## polar orthorhombic Hf₀.₅Zr₀.₅O₂ (space group 29) with cation-site Er at 6.25% and compensating O vacancies on 1.56% of the O sublattice, (001) film at +2% biaxial strain, one quasi-random Hf15Zr15Er2O63 cell, uniform polarization reversal with the polar and spacer layers swapping roles
PBEsol results
remark: not checked against measurements
energy difference between the reversed and initial states at fixed dopant positions: 8.7 meV per formula unit
spontaneous polarization Ps (half the switched charge along c): 42.2 μC/cm²